Simulation summary

With scalar-relativistic r2SCAN, we obtain for an isolated pair of neutral Rb and Mo atoms (lowest electronic state found, relative to the separate atoms) (remark: not checked against measurements) an energy relative to the separated atoms at R = 0.3 Å of 9621.5 eV, an energy relative to the separated atoms at R = 0.4 Å of 4533.7 eV, an energy relative to the separated atoms at R = 0.45 Å of 3279.2 eV, an energy relative to the separated atoms at R = 0.5 Å of 2340.1 eV, an energy relative to the separated atoms at R = 0.6 Å of 1278.4 eV and an energy relative to the separated atoms at R = 0.7 Å of 764.5 eV.